Calculated properties

B4 zinc oxide, Pt incorporated on the Zn sublattice
functional: r²SCAN with HSE06 band edges
remark: spin-orbit coupling matters here, and is left out; less sure for a partly filled d or f shell; the host's gap may be too narrow
transition level ε(+2/+1) measured from the VBM: 0.87 eV
transition level ε(+2/+1) measured down from the CBM: 1.67 eV
transition level ε(+1/0) measured from the VBM: 1.77 eV
transition level ε(+1/0) measured down from the CBM: 0.78 eV
transition level ε(0/−1) measured from the VBM: 2.37 eV
transition level ε(0/−1) measured down from the CBM: 0.17 eV

added In atom in a-SiCN:H (H content 39 at.%), energetically preferred site of each cell, arithmetic mean over cells
functional: HSE06 on r²SCAN geometries
remark: not checked against measurements; the glass is a bond-switching model; inside a band
transition level ε(+3/+1) measured from the VBM: -0.07 eV

substrate-free 1L 2H-MoTe<sub>2</sub> with one Ti adatom
functional: rev-vdW-DF2
remark: the same atoms are lower as another defect; such values missed their lab check
transition level ε(+2/+1) measured from the VBM: -0.23 eV
transition level ε(+2/+1) measured down from the CBM: 1.34 eV
ε(+2/+1) − E<sub>vac</sub>: -5.31 eV
transition level ε(+1/0) measured from the VBM: 0.57 eV
transition level ε(+1/0) measured down from the CBM: 0.54 eV
ε(+1/0) − E<sub>vac</sub>: -4.51 eV

4H-silicon carbide (P6<sub>3</sub>mc), Be incorporated on the C sublattice, ground-state configuration in each charge state
functional: DFT-r2SCAN
remark: the same atoms are lower as another defect; the spin is unsure; not checked against measurements
transition level ε(0/−1) measured from the VBM: 1.38 eV
dε(0/-1)/dP, referenced to the VBM: 3 meV/GPa
d[E<sub>C</sub> − ε(0/-1)]/dP: -1 meV/GPa
measured: SiC (phase not stated): defect level above the valence band 0.6 eV (3e+17 carriers per cm³, for Be, 100 to 400 K, acceptor, electrical measurements)

substitutional CO on the S site in a freestanding 2H-MoS<sub>2</sub> monolayer
functional: dielectric-dependent range-separated hybrid r²SCAN
remark: such values missed their lab check
transition level ε(−1/−2) measured from the VBM: 2.93 eV
transition level ε(−1/−2) measured down from the CBM: -0.18 eV
ε(-1/-2) − E<sub>vac</sub>: -3.73 eV

diamond cubic silicon, substitutional H atom
functional: DD-RSH-CAM
remark: a charge may not be stable; this method missed its lab check
transition level ε(−1/−2) measured from the VBM: 1.08 eV
transition level ε(−1/−2) measured down from the CBM: 0.01 eV

BN (F-43m), interstitial Ta
functional: DD-RSH-CAM
remark: a lower state may be missing; spin-orbit coupling matters here, and is left out; less sure for a partly filled d or f shell; an unsure finite-size correction; the guest may have taken a host atom's site; this method missed its lab check
transition level ε(+5/+4) measured from the VBM: 0.99 eV
transition level ε(+5/+4) measured down from the CBM: 5.56 eV

ZrO2 (Pca21), interstitial Co
functional: DFT-HSE06
remark: a lower state may be missing; less sure for a partly filled d or f shell; the host's gap may be too narrow; this method missed its lab check
transition level ε(0/−1) measured from the VBM: 5.14 eV
transition level ε(0/−1) measured down from the CBM: 0.39 eV

monoclinic hafnium oxide (P2<sub>1</sub>/c), H-O pair (H<sub>i</sub>–O<sub>i</sub>), ground-state configuration in each charge state
functional: DFT-r2SCAN
remark: not checked against measurements
transition level ε(+1/−1) measured from the VBM: 1.25 eV
dε(+1/-1)/dP, referenced to the VBM: 10 meV/GPa
d[E<sub>C</sub> − ε(+1/-1)]/dP: -5 meV/GPa

substitutional NH<sub>2</sub> on the Se site in a freestanding 2H-WSe<sub>2</sub> monolayer
functional: r²SCAN+rVV10
remark: such values missed their lab check
transition level ε(+1/0) measured from the VBM: 1.05 eV
transition level ε(+1/0) measured down from the CBM: 0.66 eV
ε(+1/0) − E<sub>vac</sub>: -4.30 eV
transition level ε(0/−1) measured from the VBM: 1.90 eV
transition level ε(0/−1) measured down from the CBM: -0.20 eV
ε(0/-1) − E<sub>vac</sub>: -3.44 eV

sellaite (magnesium fluoride), As incorporated on the Mg sublattice
functional: DD-RSH-CAM
remark: the host's gap may be too wide
transition level ε(−2/−3) measured from the VBM: 12.07 eV
transition level ε(−2/−3) measured down from the CBM: 2.14 eV

Ge on Sn's site in free-standing monolayer SnO
functional: r²SCAN+rVV10 + spin-orbit coupling
remark: one charge is never the lowest in HSE06 (negative U); an unsure charge correction; such values missed their lab check
transition level ε(+2/+1) measured from the VBM: 0.20 eV
transition level ε(+2/+1) measured down from the CBM: 3.21 eV
ε(+2/+1) − E<sub>vac</sub>: -5.66 eV

β-Si3N4 (P63/m), Os on Si's site, net spin 1 μB at charge -1 and 0 μB at charge -2, in a metastable form at charge -2
functional: DFT-r2SCAN
remark: one charge is never the lowest (negative U); a lower electronic state was found; this method missed its lab check
transition level ε(−1/−2) measured from the VBM: 4.00 eV
transition level ε(−1/−2) measured down from the CBM: 0.99 eV

ordered Ga<sub>0.125</sub>Al<sub>0.875</sub>N (Cm), Mo incorporated on the Al sublattice, alloy with ordered site occupancy, 4b crystallographic site with 4 adjacent nitrogen atoms, 1.89 Å away on average
functional: DFT-HSE06
remark: less sure for a partly filled d or f shell; the host's gap may be too narrow
transition level ε(+3/+2) measured from the VBM: 0.97 eV
transition level ε(+3/+2) measured down from the CBM: 4.26 eV
transition level ε(+2/+1) measured from the VBM: 1.59 eV
transition level ε(+2/+1) measured down from the CBM: 3.64 eV
transition level ε(+1/0) measured from the VBM: 3.68 eV
transition level ε(+1/0) measured down from the CBM: 1.54 eV

sinoite (disilicon dinitride oxide), Sc incorporated on the Si sublattice
functional: G₀W₀@r²SCAN + r²SCAN relaxation energies
remark: less sure for a partly filled d or f shell; an unsure finite-size correction; the host's gap may be too narrow; not converged with the cell's size; not checked against measurements
transition level ε(−1/−3) measured from the VBM: 7.07 eV

ferroelectric lithium niobate, La incorporated on the Li sublattice
functional: DD-RSH-CAM
remark: less sure for a partly filled d or f shell
transition level ε(+2/+1) measured from the VBM: 5.00 eV
transition level ε(+2/+1) measured down from the CBM: 1.29 eV

nitrogen incorporated in place of oxygen in an amorphous oxide of In, Ga and Zn in the atomic ratio 3:1:2, nearest neighbors of the original O atom: Ga (1.88 Å), Zn (2.01 Å), In (2.10 Å), In (2.16 Å)
functional: DFT-HSE06
remark: a learned potential made the glass; not checked against measurements, and a related check on crystals missed; one site in one model; may include the glass's own relaxation
transition level ε(+1/−1) measured from the VBM: 1.75 eV

IGZO (P2/m), Li incorporated on the Zn sublattice, no cation disorder, net spin moment per supercell 2 μB in charge state +1 and 1 μB in charge state 0
functional: HISS
remark: this method missed its lab check
transition level ε(+1/0) measured from the VBM: 0.72 eV
transition level ε(+1/0) measured down from the CBM: 3.32 eV

1T-hafnium disulfide (P-3m1), Cr incorporated on the Hf sublattice
functional: DFT-HSE06
remark: may be too deep; less sure for a partly filled d or f shell; this method missed its lab check
transition level ε(0/−1) measured from the VBM: 0.07 eV
transition level ε(0/−1) measured down from the CBM: 1.76 eV

α-alumina, Pt interstitial, ground-state configuration in each charge state
functional: DFT-r2SCAN
remark: not checked against measurements
transition level ε(+2/+1) measured from the VBM: 2.95 eV
dε(+2/+1)/dP, referenced to the VBM: 3 meV/GPa
d[E<sub>C</sub> − ε(+2/+1)]/dP: 47 meV/GPa

an extra Co atom in amorphous Al2O3, mean over cells' lowest sites
functional: PBEsol on r²SCAN geometries
remark: not checked against measurements; a learned potential made the glass; an electronic state is unsure
transition level ε(+3/+2) measured from the VBM: 0.00 eV

wurtzite BeO (P63mc), interstitial B
functional: G₀W₀@r²SCAN + r²SCAN relaxation energies
remark: a lower state may be missing; an unsure finite-size correction; the host's gap may be too narrow; not converged with the cell's size; not checked against measurements
transition level ε(−1/−3) measured from the VBM: 8.42 eV

CaF2 (Fm-3m), S on F's site
functional: G₀W₀@r²SCAN + r²SCAN relaxation energies
remark: an unsure finite-size correction; a charge may not be stable; the host's gap may be too narrow; not converged with the cell's size; not checked against measurements
transition level ε(+3/+2) measured from the VBM: 3.77 eV

Al7BN8 (Cm), Zr on Al's site, an ordered alloy, on the 4b site with 4 N neighbours at a mean 1.90 Å
functional: DD-RSH-CAM
remark: less sure for a partly filled d or f shell; the carriers may be the host's own; a charge may not be stable; this method missed its lab check
transition level ε(−1/−3) measured from the VBM: 5.61 eV
transition level ε(−1/−3) measured down from the CBM: 0.31 eV

α-quartz SiO2 (P3221), Hf on Si's site next to interstitial H, net spin 0 μB at charge +1 and 1 μB at charge 0
functional: DD-r²SCAN
remark: one charge is never the lowest (negative U)
transition level ε(+1/0) measured from the VBM: 7.42 eV
transition level ε(+1/0) measured down from the CBM: 3.16 eV

ordered In<sub>0.125</sub>Al<sub>0.875</sub>N (Cm), Mo incorporated on the Al sublattice, alloy with ordered site occupancy, 4b crystallographic site with 4 adjacent nitrogen atoms, 1.90 Å away on average
functional: G₀W₀@r²SCAN + r²SCAN relaxation energies
remark: less sure for a partly filled d or f shell; an unsure finite-size correction; the host's gap may be too narrow; not converged with the cell's size; not checked against measurements
transition level ε(+3/+2) measured from the VBM: 1.22 eV

HfZrO4 (Pc), Al on Hf's site next to C on O's site, an ordered alloy, in its lowest form at each charge
functional: DD-r²SCAN
remark: the pair may not be bound; its two charges lie on unlike sites or axes; not checked against measurements
transition level ε(0/−3) measured from the VBM: 3.99 eV
dε(0/-3)/dP, referenced to the VBM: 7 meV/GPa
d[E<sub>C</sub> − ε(0/-3)]/dP: 7 meV/GPa

zircon-type ZrSiO<sub>4</sub>, P incorporated on the Si sublattice, ground-state configuration in each charge state
functional: DFT-HSE06
remark: not checked against measurements
transition level ε(+1/−1) measured from the VBM: 5.66 eV
dε(+1/-1)/dP, referenced to the VBM: 22 meV/GPa
d[E<sub>C</sub> − ε(+1/-1)]/dP: 6 meV/GPa

Cl on S's site beside Cl on S's site in the same plane in free-standing monolayer 2H-WS2
functional: r²SCAN+rVV10
remark: such values missed their lab check
transition level ε(0/−1) measured from the VBM: 2.01 eV
transition level ε(0/−1) measured down from the CBM: -0.04 eV
ε(0/-1) − E<sub>vac</sub>: -3.94 eV

orthorhombic tantalum(V) nitride, O interstitial
functional: DFT-HSE06
remark: a lower state may be missing; this method missed its lab check
transition level ε(0/−2) measured from the VBM: 1.76 eV
transition level ε(0/−2) measured down from the CBM: 0.51 eV

cubic indium phosphide (F-43m), Ir incorporated on the In sublattice, total spin moment of 2 μB in the 0 charge state and 3 μB in the -1 charge state
functional: DFT-HSE06
remark: the spin is unsure
transition level ε(0/−1) measured from the VBM: 1.03 eV
transition level ε(0/−1) measured down from the CBM: 0.32 eV

added Co atom in a-SiCN:H (H content 39 at.%), energetically preferred site of each cell, arithmetic mean over cells
functional: DFT-r2SCAN
remark: not checked against measurements; the glass is a bond-switching model
transition level ε(+2/+1) measured from the VBM: 0.17 eV
transition level ε(+1/0) measured from the VBM: 1.62 eV
transition level ε(0/−1) measured from the VBM: 2.41 eV